Computed values

We ran r2SCAN+rVV10 on initially bare diamond(100), with symmetric dimers (2×1), after adsorbing 7.9 HF per nm² (1.01 nm² cell) (remark: from a provisional projection; r2SCAN+rVV10's magnetism here may be an artefact) and found that its initial-state average ICOHP of the back bonds to C left unbroken, for surface C that gains 1 added F neighbors is -12.84 eV and its back-bond strength as mean ICOHP after modification, intact C–C bonds of surface C bonded to 1 added F is -10.33 eV.